We ran LAK on r2SCAN geometries on an O atom (bonded to 1 Ga and 3 Zn at 1.87 to 2.12 Å) in amorphous InGaZnO4 (cooled at 270 K/ps) (defect-free, quenched sample 3) (remark: such values missed their lab check; a learned potential made the glass) and found that its electric quadrupole coupling constant C_Q of the O-17 nucleus is 1.94 MHz.